{"formula": "S substituting for Al at the metastable form of the coincidence interface of NiAl(110) with N-terminated wurtzite AlN(000-1)", "case": "substituting for Al 1.3 Å from the interface plane, one solute atom per 0.93 nm², matched at 8:11 surface cells, rotated by 12.4°, AlN strained by 3.7% and -2.7%", "xc": "DFT (r2SCAN)", "remark": "not checked against measurements; an idealized interface, with no sites tried inside the AlN; the clean interface may be only metastable; the solute relaxes over 1 Å off that site", "solute segregation energy, referenced to a substitutional site in bulk NiAl (negative values favour segregation) [eV]": -1.40}
{"formula": "Ag_Al at the Σ5 (310)[001] STGB of CsCl-type NiAl", "case": "one segregated atom for every 0.78 nm² of boundary", "xc": "RPBE", "remark": "not checked against measurements", "energy of the solute at its most stable segregation site minus that on a substitutional site in bulk NiAl [eV]": -0.61}
{"formula": "Al-site Cl at the commensurate NiAl(110)/3C-SiC(111) heterointerface, Si-terminated on the SiC side", "case": "one solute per 1.16 nm² of interface, lattice-matched at 10:14 surface cells with a 10.9° twist, mismatch strain of 1.4% and -0.6% taken up by SiC", "xc": "DFT (r2SCAN)", "remark": "not checked against measurements; an idealized interface, with no sites tried inside the SiC", "energy of the solute at its most stable segregation site minus that on a substitutional site in bulk NiAl [eV]": -2.84}
{"formula": "Cl replacing Ni at the coincidence interface of NiAl(110) with O-terminated α-quartz SiO2(0001)", "case": "one solute per 1.74 nm² of interface, lattice-matched at 15:8 surface cells with a 30° twist, mismatch strain of 2.9% and 0.8% taken up by SiO2", "xc": "RPBE", "remark": "not checked against measurements; an idealized interface, with no sites tried inside the SiO2; the partner has distorted; the solute relaxes over 1 Å off that site", "energy of the solute at its most stable segregation site minus that on a substitutional site in bulk NiAl [eV]": -4.72}
{"formula": "Cl replacing Ni at the coincidence interface between NiAl(110) and Ru(0001)", "case": "Ni-site substitution 0.7 Å from the interfacial plane, one impurity atom per 0.93 nm², supercell of 8:15 surface unit cells, 30° in-plane rotation, -0.2% and -2.2% strain applied to Ru", "xc": "DFT (r2SCAN)", "remark": "not checked against measurements; an idealized interface, with no sites tried inside the Ru", "solute segregation energy, referenced to a substitutional site in bulk NiAl (negative values favour segregation) [eV]": -0.82}
{"formula": "Cl substituting for Al at the coincidence interface of NiAl(110) with bcc Ta(110)", "case": "substituting on the most open Al site, one solute atom per 0.70 nm², matched at 2:3 surface cells, rotated by 0°, Ta strained by 0.1% and 0.1%", "xc": "DFT (r2SCAN)", "remark": "not checked against measurements; an idealized interface, with no sites tried inside the Ta", "solute segregation energy, referenced to a substitutional site in bulk NiAl (negative values favour segregation) [eV]": -1.75}